DFT results

compound	space group	functional	result
SrCa2MgPd	P4/mmm, tetragonal	DFT-r2SCAN	reflectance (450 nm) 51 %; reflectance (550 nm) 62 %; reflectance (633 nm) 67 %; reflectance (650 nm) 66 %
TlMn3(CO3)4	R32, rhombohedral	r²SCAN+U	resistivity times mean free path along worst axis 692 ×10⁻¹⁶ Ω m²; spin polarisation of current 100 %
Pt6ZnGa	P4/mmm	DFT-r2SCAN	mean Bader basin volume (Pt) 16.5 Å³; mean Bader basin volume (Zn) 9.7 Å³; mean Bader basin volume (Ga) 10.2 Å³
Ca2Ag4Ga3Al	P-4m2, tetragonal	DFT-r2SCAN	quadrupole coupling size (Al) 4.30 MHz; highest NQR line (Al) 1.29 MHz
Pd3PtZn6	P21/m, monoclinic	DFT-r2SCAN	electrons per atom (filled shells, Pd 4d) 9.6; band centre from the Fermi level (filled shells, Pd 4d) -3.39 eV; electrons per atom (filled shells, Pt 5d) 9.3; band centre from the Fermi level (filled shells, Pt 5d) -3.50 eV; electrons per atom (filled shells, Zn 3d) 10; band centre from the Fermi level (filled shells, Zn 3d) -7.64 eV
Sc3Zr2Zn	P4/mmm, tetragonal	DFT-r2SCAN	mean Bader charge (Sc) 1.17 e; mean Bader charge (Zr) -1.01 e; mean Bader charge (Zn) -1.49 e
CoNiP2	Pmc21, orthorhombic	DFT-r2SCAN	resistivity times mean free path along worst axis 16.7 ×10⁻¹⁶ Ω m²
magnesium indium sulfide	R-3m, rhombohedral	DFT-r2SCAN	r2SCAN gap without the coupling 1.50 eV